Calculated properties

TaRu, thin (010)-oriented layer, around 10 angstroms thick, outermost ruthenium swapped out for cobalt; r2SCAN (remark: doubtful); electron work function: 4.79 eV
rhombohedral Ag2GaAl4 (space group R-3m), (11-20)-oriented surface, 7.5-Å-thick slab; LDA (remark: doubtful); average DOS within approximately ±0.2 eV of the Fermi level: 0.311 states/eV per atom
hexagonal La3AuGa3Ge2 (space group P-62m), (10-10)-oriented surface, 18.9-Å-thick slab; HSE06; calculated energy gap: 0.00 eV
MgZn2WO6 (space group R3), neutral O vacancy (4-fold site), 40-atom cell; r2SCAN; average displacement of first-nearest-neighbor atoms away from the defect site: -0.100 angstrom; largest host-atom relaxation distance: 0.462 angstrom